Computed values

crystal	case	theory	remark	shift of the onset of the O K-edge absorption (relative to the same atom without the defect) [eV]	shift of the centroid of the O K-edge absorption (relative to the same atom without the defect) [eV]
a-InGaZnO₄ obtained at a quenching rate of 270 K ps⁻¹	O atom (neighbours Zn at 1.92 Å (which has 4 O), Zn at 1.95 Å (4 O), Zn at 1.99 Å (4 O), Zn at 2.03 Å (4 O); 3.13 Å from the defect) at an O vacancy (charge +2; the missing O was bonded to 2 In and 2 Zn; nearest metals In at 2.2 Å, In at 2.4 Å, Zn at 2.7 Å, Zn at 2.9 Å and Zn at 3.1 Å)	r2SCAN with half a core hole	such values missed their lab check; a learned potential made the glass	-0.06	0.00